| Compound | Symmetry | System | Theory | Remark | Result |
|---|---|---|---|---|---|
| TaBr$_{5}$ on Al-terminated Al$_{3}$Ta(110) with a preadsorbed CH$_{3}$ density of 7.2 × 10¹⁴ cm⁻² | - | in-plane cell area 1.4 nm² | r²SCAN+rVV10//rev-vdW-DF2 | the same calculation in rev-vdW-DF2 missed its lab check on clean surfaces; an adsorbed state may be short-lived; the layer has a lower arrangement that the search missed | ΔE$_{ads}$ (negative for stable adsorption) -0.61 eV |
| bare Si(100)-p(2×2) surface with asymmetric dimers | - | one impact of a neutral 25 eV C atom, snapshot at peak force on a projectile launched straight down at a 0 K slab, toward a spot 0.1 Å from the highest Si atom, on a line 0.10 Å from a top Si and 1.82 Å from another Si 1.4 Å below the top | DFT-r2SCAN | not checked against measurements; one trajectory, not a mean | E$_{pot}$ relative to the resting slab plus the isolated projectile 17.11 eV |
| tetragonal rutile tin(IV) oxide | - | fluorine–nitrogen complex ($\mathrm{F_{O}}$–$\mathrm{N_{O}}$), charge 0, C2v symmetry, local vibrational mode: the 2nd highest of 3 | RPBE at r²SCAN's lattice | its lab check passed, but had no case like this; may lie within the host's longitudinal optical band | harmonic vibrational wavenumber 779 cm⁻¹ |
| amorphous In-Ga-O with In:Ga = 1:5 | - | O atom (bonded to 3 Ga at 1.83 to 2.17 Å), sample 4, generated by quenching, no defect introduced | HSE06 on r²SCAN geometries | such values missed their lab check; a learned potential made the glass | nuclear quadrupole coupling constant C_Q of ¹⁷O 4.96 MHz |
| CH$_{3}$F/HfSi(210) adsorption system (Si-terminated surface, crystal axes chosen so that b < c < a) | - | - | rev-vdW-DF2 | - | d(F_ads–Hf_surf), shortest 2.33 Å; r$_{max}$(C–H), adsorbate-internal bonds 1.10 Å; adsorbate C–F bond length 1.44 Å |
| amorphous In-Ga oxide (In:Ga = 2:1) | - | Ga atom (bonded to 5 O at 1.92 to 1.98 Å), defect-free, quenched sample 8 | DFT-r2SCAN | such values missed their lab check; a learned potential made the glass | ⁷¹Ga NMR quadrupolar coupling parameter C_Q 20.2 MHz; η$_{Q}$ 0.34 |
| cubic gold (Au) | Fm$\bar{3}$m | copper substitutional ($\mathrm{Cu_{Au}}$) | optB86b-vdW on r²SCAN geometries | not checked against measurements | solution energy of Cu relative to bulk Cu 0.00 eV |
| aqueous conversion of [Zr(C3H4O3)(H2O)6]²⁺ (square antiprismatic, singlet, ligand bound by 1 alcohol O and 1 carboxyl O) to [Zr(C3H5O3)(OH)(H2O)4]²⁺ (pentagonal bipyramidal, singlet, ligand bound by 1 alcohol OH and 1 carboxyl O, protonated at coordinated alcohol O) | - | balanced by liquid water; ligand, in any protonation state: L-lactate | PBE0-D3(BJ)/SMD//B3LYP-D4 with no outer waters | not checked against measurements | standard Gibbs free energy change at 25 °C -5.5 kJ/mol |
| hexagonal La2O3 | P-3m1 | Hf on La's site next to a vacancy of La, charge 0, on the O site with 4 La at 2.37 to 2.45 Å, atom: O with 3 La at 2.28 to 2.32 Å, 2.5 Å from the defect | DFT-r2SCAN | - | ground-state q$_{Bader}$(O) -1.33 e; Bader charge difference Δq of O (defective minus pristine crystal) 0.03 e |
| gas-phase reaction Sn(CH$_{3}$)$_{4}$ + N$_{2}$H$_{4}$ → Sn(NH$_{2}$NH)(CH$_{3}$)$_{3}$ + CH$_{4}$ | - | - | transition-state theory with Eckart tunneling on r²SCAN-D4//ωB97X-D3(BJ) | the same calculation in ωB97M-V missed its lab check on rates | log₁₀[k$_{∞}$(100 °C)/(cm³ molec⁻¹ s⁻¹)] -34.1; log₁₀[k$_{∞}$(200 °C)/(cm³ molec⁻¹ s⁻¹)] -29.7; log₁₀[k$_{∞}$(300 °C)/(cm³ molec⁻¹ s⁻¹)] -26.8; log₁₀[k$_{∞}$(400 °C)/(cm³ molec⁻¹ s⁻¹)] -24.7 |
| GaN(10$\bar{1}$0) with F singly capping each top Ga and H singly capping each top N, after replacing 4.1 N per nm² with 3 F each | - | surface area of 0.99 nm² per cell | r²SCAN+rVV10 | - | mean QTAIM charge of added fluorine bonded to 3 neighbouring Ga, with at least one such neighbour more than 0.6 Å above it -0.80 e; average F-Ga bond length for added F bonded to 3 Ga (at least one of them more than 0.6 Å above the F) 2.108 Å |
| gas-phase dissociative ionization e⁻ + TeMe(NEt2) → TeMe + NEt2⁺ (rearranged) + 2 e⁻ | - | - | B2GP-PLYP-D3(BJ)//ωB97X-D3(BJ) | not checked against measurements | thermodynamic energy threshold E$_{thr}$ at 0 K 6.76 eV |